Simulation summary

| Compound | Space group | Case | Theory | Remark | Result | experimental value |
|---|---|---|---|---|---|---|
| FeLa₃N₄H | I4/mcm | - | r2SCAN meta-GGA | - | formation energy -1.05 eV/atom | - |
| FeCl₂·2H₂O | C2/m | - | r2SCAN+U+rVV10 | - | density 2.48 g/cm³; energy above competing phases -12 meV/atom | density 2.39 g/cm³ (monoclinic, 298 K) |
| AlSbBr₆ | Cm | - | r2SCAN+rVV10 | - | formation energy -0.94 eV/atom | - |
| MnSr₄O₅ | C2 | - | r2SCAN+U | - | largest atomic moment 4.15 μB; magnetisation 0.00 T; lead of parallel spins over the best other order -53.7 meV per magnetic atom | - |
| cubic silver metaniobate | - | - | r2SCAN+rVV10 | - | formation energy -2.09 eV/atom | - |
| Ni₃LiCs₄O₈ | Amm2 | - | r2SCAN meta-GGA | the magnetic order is undecided | largest atomic moment 0.90 μB; magnetisation 0.00 T; lead of parallel spins over the best other order -1 meV per magnetic atom | - |
| Mn₂CrCs₃As₃ | Cmme | - | r2SCAN meta-GGA | - | volume 29.6 Å³/atom | - |
| double perovskite MgLa₂GeO₆ | - | - | GGA-PBE | - | formation energy -2.81 eV/atom | - |
| Mn₂MoB₄ | Immm | - | GGA-PBE | - | volume 8.5 Å³/atom | - |
| Mg3FeH6 | Cmcm | - | HSE06 hybrid DFT | - | calculated band gap 2.11 eV | - |
| Ac2NiTiO6 | R-3 | - | r2SCAN meta-GGA | - | volume 12.6 Å³/atom | - |
| Cr₂AgSe₃Br | R-3m | - | GGA-PBE | - | magnetic moment 0.86 μB/atom | - |
| Sn₄Rh₄Hf₃ | P-43m | - | r2SCAN meta-GGA | - | density 9.63 g/cm³; cohesive energy 5.42 eV/atom; states at Fermi level 0.763 per eV per atom | - |
| Ni3Zn | P63/mmc | - | r2SCAN meta-GGA | - | volume 11.0 Å³/atom | - |
| Hf₂BiTlO₆ | Pmc2₁ | - | HSE06 hybrid DFT | - | calculated band gap 3.59 eV | - |
| AgAuPS3 | C2 | - | r2SCAN+D4 | - | volume 21.9 Å³/atom | - |
| Mn₂SrP₂ | I4/mmm | transition: Néel | r2SCAN fit to orders | - | Curie-Weiss temperature by the fit to orders -2151 K; magnon bandwidth by the fit to orders 241 meV; magnon speed by the fit to orders 63.0 km/s | - |
| Ba2Fe2O5 | R-3m | - | r2SCAN+U | - | formation energy -2.28 eV/atom | - |
| PI₄Cl₃ | P-1 | - | HSE06 hybrid DFT | - | calculated band gap 2.01 eV | - |
| VNaI₃ | R3c | - | r2SCAN+U+rVV10 | - | largest atomic moment 2.71 μB; magnetisation 0.21 T; lead of parallel spins over the best other order 1.5 meV per magnetic atom | - |
| Ga₂PbBr₈ | C2/m | - | HSE06 hybrid DFT | - | calculated band gap 4.02 eV | - |
| La2YMnO6 | P21/c | - | r2SCAN meta-GGA | - | calculated band gap 1.83 eV | - |
| CoB2O3F2 | Cm | - | r2SCAN+U | - | volume 9.8 Å³/atom | - |
| FeCoSr₂O₆ | P4/mmm | - | r2SCAN meta-GGA | - | density 5.79 g/cm³; energy above competing phases 37 meV/atom; cohesive energy 5.13 eV/atom; states at Fermi level 0.26 per eV per atom | - |